DFT results

a collision-limit estimate on ωB97M-V//PBE0-D3(BJ) predicts that the gas-phase reaction Hf(MeCp)I3 → Hf(MeCp)I2 + I (remark: not checked against measurements) has an upper-bound log10 k(p→∞) at 200 °C, with k in s⁻¹ of -18.5, an upper-bound log10 k(p→∞) at 300 °C, with k in s⁻¹ of -12.2 and an upper-bound log10 k(p→∞) at 400 °C, with k in s⁻¹ of -7.8. a collision-limit estimate on ωB97M-V//PBE0-D3(BJ) predicts that the gas-phase reaction AsMe2(nPr) → AsMe2 + nPr (remark: not checked against measurements) has an upper-bound log10 k(p→∞) at 200 °C, with k in s⁻¹ of -8.9, an upper-bound log10 k(p→∞) at 300 °C, with k in s⁻¹ of -3.9 and an upper-bound log10 k(p→∞) at 400 °C, with k in s⁻¹ of -0.4. a collision-limit estimate on CCSD(T)//PBE0-D3(BJ) gives the gas-phase reaction Ga(NMe2)(OiPr)2 → Ga(NMe2)(OiPr) + OiPr (remark: not checked against measurements) an upper-bound log10 k(p→∞) at 200 °C, with k in s⁻¹ of -23.0, an upper-bound log10 k(p→∞) at 300 °C, with k in s⁻¹ of -15.5 and an upper-bound log10 k(p→∞) at 400 °C, with k in s⁻¹ of -10.2. a collision-limit estimate on ωB97M(2)//PBE0-D3(BJ) predicts that the gas-phase reaction P(SiH3)3 → P(SiH3)2 + SiH3 (remark: not checked against measurements) has an upper-bound log10 k(p→∞) at 200 °C, with k in s⁻¹ of -15.9, an upper-bound log10 k(p→∞) at 300 °C, with k in s⁻¹ of -9.8 and an upper-bound log10 k(p→∞) at 400 °C, with k in s⁻¹ of -5.6. a collision-limit estimate on ωB97M-V//PBE0-D3(BJ) predicts that the gas-phase reaction Zn(SMe)2 → Zn(SMe) + SMe (remark: not checked against measurements) has an upper-bound log10 k(p→∞) at 200 °C, with k in s⁻¹ of -16.5, an upper-bound log10 k(p→∞) at 300 °C, with k in s⁻¹ of -10.3 and an upper-bound log10 k(p→∞) at 400 °C, with k in s⁻¹ of -6.0. a collision-limit estimate on r²SCAN-D4//PBE0-D3(BJ) predicts that the gas-phase reaction GaMe2(iBu) → GaMe2 + iBu (remark: not checked against measurements) has an upper-bound log10 k(p→∞) at 200 °C, with k in s⁻¹ of -11.1, an upper-bound log10 k(p→∞) at 300 °C, with k in s⁻¹ of -5.7 and an upper-bound log10 k(p→∞) at 400 °C, with k in s⁻¹ of -2.0. a collision-limit estimate on PBE0-D3(BJ) predicts that the gas-phase reaction MoO2Cl2(NCMe) → MoO2Cl2 + MeCN (NCMe: acetonitrile) (remark: not checked against measurements; at the collision or kT/h limit) has an upper-bound log10 k(p→∞) at 200 °C, with k in s⁻¹ of 13.0. a collision-limit estimate on CCSD(T)//PBE0-D3(BJ) gives the gas-phase reaction GaMe2I → GaMe2 + I (remark: not checked against measurements) an upper-bound log10 k(p→∞) at 200 °C, with k in s⁻¹ of -20.4, an upper-bound log10 k(p→∞) at 300 °C, with k in s⁻¹ of -13.9 and an upper-bound log10 k(p→∞) at 400 °C, with k in s⁻¹ of -9.4. a collision-limit estimate on CCSD(T)//PBE0-D3(BJ) gives the gas-phase reaction VPhCl3 → VCl3 + Ph (remark: not checked against measurements; the program warned about an electronic state) an upper-bound log10 k(p→∞) at 200 °C, with k in s⁻¹ of -8.4, an upper-bound log10 k(p→∞) at 300 °C, with k in s⁻¹ of -3.7 and an upper-bound log10 k(p→∞) at 400 °C, with k in s⁻¹ of -0.3. a collision-limit estimate on PBE0-D3(BJ) predicts that the gas-phase reaction ZnEt → Zn + Et (remark: not checked against measurements) has an upper-bound log10 k(p→∞) at 200 °C, with k in s⁻¹ of 10.4, an upper-bound log10 k(p→∞) at 300 °C, with k in s⁻¹ of 11.4 and an upper-bound log10 k(p→∞) at 400 °C, with k in s⁻¹ of 12.0. a collision-limit estimate on r²SCAN-D4//PBE0-D3(BJ) gives the gas-phase reaction [In(OMe)]2 → 2 In(OMe) (remark: not checked against measurements) an upper-bound log10 k(p→∞) at 200 °C, with k in s⁻¹ of 0.8, an upper-bound log10 k(p→∞) at 300 °C, with k in s⁻¹ of 3.7 and an upper-bound log10 k(p→∞) at 400 °C, with k in s⁻¹ of 5.8. a collision-limit estimate on CCSD(T)//PBE0-D3(BJ) gives the gas-phase reaction PCl4 → PCl3 + Cl (remark: not checked against measurements) an upper-bound log10 k(p→∞) at 200 °C, with k in s⁻¹ of 7.2, an upper-bound log10 k(p→∞) at 300 °C, with k in s⁻¹ of 8.7 and an upper-bound log10 k(p→∞) at 400 °C, with k in s⁻¹ of 9.7. a collision-limit estimate on PBE0-D3(BJ) gives the gas-phase reaction HfF2 → HfF + F (remark: not checked against measurements; spin-orbit coupling is treated only roughly) an upper-bound log10 k(p→∞) at 200 °C, with k in s⁻¹ of -55.0, an upper-bound log10 k(p→∞) at 300 °C, with k in s⁻¹ of -42.6 and an upper-bound log10 k(p→∞) at 400 °C, with k in s⁻¹ of -33.9. a collision-limit estimate on CCSD(T)//PBE0-D3(BJ) predicts that the gas-phase reaction InH(NMe2)2 → InH(NMe2) + NMe2 (remark: not checked against measurements) has an upper-bound log10 k(p→∞) at 200 °C, with k in s⁻¹ of -8.0, an upper-bound log10 k(p→∞) at 300 °C, with k in s⁻¹ of -3.2 and an upper-bound log10 k(p→∞) at 400 °C, with k in s⁻¹ of 0.2. a collision-limit estimate on PBE0-D3(BJ) predicts that the gas-phase reaction AsF2 → AsF + F (remark: not checked against measurements) has an upper-bound log10 k(p→∞) at 200 °C, with k in s⁻¹ of -32.0, an upper-bound log10 k(p→∞) at 300 °C, with k in s⁻¹ of -23.6 and an upper-bound log10 k(p→∞) at 400 °C, with k in s⁻¹ of -17.7. a collision-limit estimate on r²SCAN-D4//PBE0-D3(BJ) predicts that the gas-phase reaction SnF2(OH)2 → SnF2(OH) + OH (remark: not checked against measurements) has an upper-bound log10 k(p→∞) at 200 °C, with k in s⁻¹ of -19.8, an upper-bound log10 k(p→∞) at 300 °C, with k in s⁻¹ of -13.2 and an upper-bound log10 k(p→∞) at 400 °C, with k in s⁻¹ of -8.6. a collision-limit estimate on ωB97M-V//PBE0-D3(BJ) gives the gas-phase reaction Ge(NMe2)2 → Ge(NMe2) + NMe2 (remark: not checked against measurements) an upper-bound log10 k(p→∞) at 200 °C, with k in s⁻¹ of -11.5, an upper-bound log10 k(p→∞) at 300 °C, with k in s⁻¹ of -6.1 and an upper-bound log10 k(p→∞) at 400 °C, with k in s⁻¹ of -2.3. a collision-limit estimate on r²SCAN-D4//PBE0-D3(BJ) predicts that the gas-phase reaction BMe2Cl → BMe2 + Cl (remark: not checked against measurements) has an upper-bound log10 k(p→∞) at 200 °C, with k in s⁻¹ of -38.7, an upper-bound log10 k(p→∞) at 300 °C, with k in s⁻¹ of -28.9 and an upper-bound log10 k(p→∞) at 400 °C, with k in s⁻¹ of -22.0. a collision-limit estimate on r²SCAN-D4//PBE0-D3(BJ) predicts that the gas-phase reaction [Al(NHtBu)3]2 → 2 Al(NHtBu)3 (remark: not checked against measurements) has an upper-bound log10 k(p→∞) at 200 °C, with k in s⁻¹ of -3.0, an upper-bound log10 k(p→∞) at 300 °C, with k in s⁻¹ of 1.3 and an upper-bound log10 k(p→∞) at 400 °C, with k in s⁻¹ of 4.3. a collision-limit estimate on ωB97M-V//PBE0-D3(BJ) predicts that the gas-phase reaction TiCpBr3 → TiCpBr2 + Br (remark: not checked against measurements; unsure, as CCSD(T) disagrees) has an upper-bound log10 k(p→∞) at 200 °C, with k in s⁻¹ of -11.0, an upper-bound log10 k(p→∞) at 300 °C, with k in s⁻¹ of -6.2 and an upper-bound log10 k(p→∞) at 400 °C, with k in s⁻¹ of -2.8. a collision-limit estimate on CCSD(T)//PBE0-D3(BJ) gives the gas-phase reaction AlCl2(OH) → AlCl(OH) + Cl (remark: not checked against measurements) an upper-bound log10 k(p→∞) at 200 °C, with k in s⁻¹ of -36.8, an upper-bound log10 k(p→∞) at 300 °C, with k in s⁻¹ of -27.5 and an upper-bound log10 k(p→∞) at 400 °C, with k in s⁻¹ of -20.9. a collision-limit estimate on ωB97M-V//PBE0-D3(BJ) predicts that the gas-phase reaction Rh(thd)(CO)2 → Rh(CO)2 + thd (thd: 2,2,6,6-tetramethyl-3,5-heptanedionato) (remark: not checked against measurements) has an upper-bound log10 k(p→∞) at 200 °C, with k in s⁻¹ of -23.0, an upper-bound log10 k(p→∞) at 300 °C, with k in s⁻¹ of -15.0 and an upper-bound log10 k(p→∞) at 400 °C, with k in s⁻¹ of -9.4. a collision-limit estimate on CCSD(T)//PBE0-D3(BJ) gives the gas-phase reaction TeMe(tBu) → TeMe + tBu (remark: not checked against measurements; spin-orbit coupling is treated only roughly) an upper-bound log10 k(p→∞) at 200 °C, with k in s⁻¹ of -3.5, an upper-bound log10 k(p→∞) at 300 °C, with k in s⁻¹ of 0.4 and an upper-bound log10 k(p→∞) at 400 °C, with k in s⁻¹ of 3.2. a collision-limit estimate on r²SCAN-D4//PBE0-D3(BJ) gives the gas-phase reaction GaHBr2 → GaBr2 + H (remark: not checked against measurements) an upper-bound log10 k(p→∞) at 200 °C, with k in s⁻¹ of -16.8, an upper-bound log10 k(p→∞) at 300 °C, with k in s⁻¹ of -11.0 and an upper-bound log10 k(p→∞) at 400 °C, with k in s⁻¹ of -6.9. a collision-limit estimate on r²SCAN-D4//PBE0-D3(BJ) gives the gas-phase reaction ZnH(NMe2) → ZnH + NMe2 (remark: not checked against measurements) an upper-bound log10 k(p→∞) at 200 °C, with k in s⁻¹ of -11.6, an upper-bound log10 k(p→∞) at 300 °C, with k in s⁻¹ of -6.5 and an upper-bound log10 k(p→∞) at 400 °C, with k in s⁻¹ of -2.9. a collision-limit estimate on ωB97M-V//PBE0-D3(BJ) predicts that the gas-phase reaction [InMe2(SMe)]2 → 2 InMe2(SMe) (remark: not checked against measurements) has an upper-bound log10 k(p→∞) at 200 °C, with k in s⁻¹ of 2.9, an upper-bound log10 k(p→∞) at 300 °C, with k in s⁻¹ of 5.9 and an upper-bound log10 k(p→∞) at 400 °C, with k in s⁻¹ of 7.9. a collision-limit estimate on ωB97M-V//PBE0-D3(BJ) gives the gas-phase reaction Ga(SiMe3)Cl2 → GaCl2 + SiMe3 (remark: not checked against measurements) an upper-bound log10 k(p→∞) at 200 °C, with k in s⁻¹ of -15.8, an upper-bound log10 k(p→∞) at 300 °C, with k in s⁻¹ of -9.8 and an upper-bound log10 k(p→∞) at 400 °C, with k in s⁻¹ of -5.6. a collision-limit estimate on ωB97M(2)//PBE0-D3(BJ) predicts that the gas-phase reaction PCl2(NHMe) → PCl2 + NHMe (remark: not checked against measurements) has an upper-bound log10 k(p→∞) at 200 °C, with k in s⁻¹ of -17.6, an upper-bound log10 k(p→∞) at 300 °C, with k in s⁻¹ of -11.3 and an upper-bound log10 k(p→∞) at 400 °C, with k in s⁻¹ of -6.8. a collision-limit estimate on CCSD(T)//PBE0-D3(BJ) gives the gas-phase reaction InH2Cl → InH2 + Cl (remark: not checked against measurements) an upper-bound log10 k(p→∞) at 200 °C, with k in s⁻¹ of -28.5, an upper-bound log10 k(p→∞) at 300 °C, with k in s⁻¹ of -20.7 and an upper-bound log10 k(p→∞) at 400 °C, with k in s⁻¹ of -15.3. a collision-limit estimate on CCSD(T)//PBE0-D3(BJ) gives the gas-phase reaction AlCl2(NC4H8) → AlCl2 + NC4H8 (NC4H8: pyrrolidino) (remark: not checked against measurements) an upper-bound log10 k(p→∞) at 200 °C, with k in s⁻¹ of -23.5, an upper-bound log10 k(p→∞) at 300 °C, with k in s⁻¹ of -15.9 and an upper-bound log10 k(p→∞) at 400 °C, with k in s⁻¹ of -10.6. a collision-limit estimate on PBE0-D3(BJ) gives the gas-phase reaction TiPhCl3 → TiCl3 + Ph (remark: not checked against measurements) an upper-bound log10 k(p→∞) at 200 °C, with k in s⁻¹ of -8.7, an upper-bound log10 k(p→∞) at 300 °C, with k in s⁻¹ of -3.9 and an upper-bound log10 k(p→∞) at 400 °C, with k in s⁻¹ of -0.5. a collision-limit estimate on ωB97M-V//PBE0-D3(BJ) gives the gas-phase reaction Ba(OiPr)2 → Ba(OiPr) + OiPr (remark: not checked against measurements) an upper-bound log10 k(p→∞) at 200 °C, with k in s⁻¹ of -25.6, an upper-bound log10 k(p→∞) at 300 °C, with k in s⁻¹ of -17.9 and an upper-bound log10 k(p→∞) at 400 °C, with k in s⁻¹ of -12.4.